Calculated properties

V(NH<sub>2</sub>)(g) + e⁻ → V(g) + NH<sub>2</sub>⁻(g) by B2GP-PLYP-D3(BJ)//ωB97X-D3(BJ) (remark: not checked against measurements; a ground state's spin is unsure) => thermodynamic energy threshold E<sub>thr</sub> at 0 K 2.59 eV
gas-phase silylation reaction Hf(CH<sub>3</sub>O)<sub>4</sub> + SiH<sub>4</sub> → Hf(CH<sub>3</sub>O)<sub>3</sub>(SiH<sub>3</sub>) + CH<sub>3</sub>OH by ωB97X-D3(BJ) => reaction entropy change ΔS at 298 K and a pressure of 1 bar 34.0 J/(mol K), ZPE correction to ΔH<sub>rxn</sub> 8.2 kJ mol⁻¹
zinc-blende cadmium sulfide (F-43m, no. 216), Ta<sub>Cd</sub> defect by HSE06 (remark: a further charge may be stable) => upper limit of the stable charge-state range 3 e, lowest stable charge state q 0.00 e
Cl_O defect in a-Ga-Zn-O (Ga/Zn = 1/1), O site, d(Ga–O) = 1.84, 1.89 Å and d(Zn–O) = 1.91 Å in the defect-free cell by r²SCAN (remark: a learned potential made the glass; not checked against measurements; one site in one model; in a larger cell the conduction band may take its electrons; includes a lasting rearrangement of the glass) => (+1/−1) charge transition level below the CBM -0.17 eV
gaseous SiH3(SH), name: (sulfanyl)silane by B2GP-PLYP-D3(BJ)//ωB97X-D3(BJ) (remark: not checked against measurements) => vertical ionization energy 9.90 eV, adiabatic IP 9.59 eV
an adlayer of atomic Hf on Hf/N-terminated HfN(100), 1.03 nm² cell by r²SCAN+rVV10//rev-vdW-DF2 (remark: not checked against measurements; the program warned about an electronic state; may be too high, as it was run without spin) => average formation energy per adsorbate at a coverage of 12.7 nm⁻², relative to bulk Hf 0.23 eV
gas-phase dissociative ionization e⁻ + Hf(OtBu)4 → Hf(OtBu)3⁺ + OtBu + 2 e⁻ by B2GP-PLYP-D3(BJ)//ωB97X-D3(BJ) (remark: not checked against measurements) => thermodynamic energy threshold E<sub>thr</sub> at 0 K 10.92 eV
model 2 of the a-SiO<sub>2</sub>/a-InGaZnO<sub>4</sub> interface with a nearby O vacancy and added S, 2.3 angstroms inside the InGaZnO<sub>4</sub> (amorphous) from interface 1 by HSE06 (remark: one site in one model) => net spin magnetic moment in charge state 0 0.00 μ_B, nearest-neighbor distance of the S atom, to Zn, charge state 0 2.242 Å, IAO partial charge on S (charge state 0) -0.52 e